Simulation summary

Calculations on TaIrPd in Cmcm with r²SCAN yield an average Bader charge of Ta of 1.58 e, an average Bader charge of Ir of -1.14 e and an average Bader charge of Pd of -0.44 e.
Calculations on CsNaLiH₃ in Cmcm with r2SCAN shifted to the HSE06 gap yield a zero-frequency electronic refractive index of 1.76, a high-frequency dielectric constant of 3.10, an optical constant n at 589 nm of 1.81, a long-wavelength Δn of 0.008, an optical anisotropy Δn (589 nm) of 0.008 and a reciprocal dispersive power of 19.